| Formula | Symmetry | System | Functional | Remark | Result |
|---|---|---|---|---|---|
| NbCdI4 | C2/m | +1.5% shear strain between [001] and [010] | DFT-LDA | - | density of states N(E) averaged over approximately EF ± 0.2 eV 0.671 states/eV per atom; E_strain 0.454 meV per atom; shear stress σs 0.314 GPa |
| intermetallic CrFe₂Ni₅ | I4/mmm, no. 139 | - | rev-vdW-DF2 | doubtful | density of states N(E) averaged over approximately EF ± 0.2 eV 0.955 states/eV per atom; spin polarization P close to the Fermi level -58.74 %; largest on-site spin moment 2.502 μB |